Calculated properties

Compound  Space group  System  Theory  Remark  Result
GaSb  R-3m, #166  -  LDA  -  density of states within about 0.2 eV of the Fermi level 0.045 states/eV per atom; energy relative to the zinc blende structure 81.64 meV/atom
SnGeTe3  R-3, #148  -  rVV10  -  lowest optical phonon at the zone centre (negative if imaginary) 31.50 cm⁻¹
SnCu2SiO6  Pmm2, #25  -  PBEsol+SOC  not the ground state  net moment 0.19 μB/atom
ZnCrF6  R-3  -1.2% uniaxial strain along [0001]  HSE  -  lowest optical phonon at the zone centre (negative if imaginary) 88.86 cm⁻¹
TiSiO4  Cmmm, #65  -  r²SCAN  -  mean electron mass 0.92 m_e
Li3NaS2  P-4m2, #115  -  DD-r2SCANH  -  calculated band gap 5.50 eV
beta-ZrSi  Cmcm, #63  -  HISS  -  lowest optical phonon at the zone centre (negative if imaginary) 166.3 cm⁻¹
Cu2ZnSiS4  Pmn21  +2.25% uniaxial strain along [001]  GGA-PBEsol  doubtful  mean electronic relative permittivity 7.742; long-wavelength refractive index (mean over directions) 2.783
Al2AgZr  P4/mmm, #123  -  optB88-vdW  -  density of states within about 0.2 eV of the Fermi level 0.384 states/eV per atom; mean Fermi velocity 5.728 10⁵ m/s
Pt2Ti2S3Se5  Pm, #6  +0.75% strain applied along the [001] axis  optB86b-vdW  -  density of states within about 0.4 eV of the Fermi level 0.310 states/eV per atom
CoZr2Si2  C2/m, #12  -  HISS  -  density of states within about 0.2 eV of the Fermi level 0.408 states/eV per atom
Li2HgGeS2Se2  C2  -  HSE  -  volume 22.9 Å³/atom